Computed values

A (110) slab of rutile TiO₂ in P4₂/mnm, no. 136 was studied in r2SCAN meta-GGA, where its surface energy per unit area equals 0.79 J m⁻². As measured, TiO2 (rutile, P42/mnm) has a mean surface energy of 2.2 J/m² (surface enthalpy).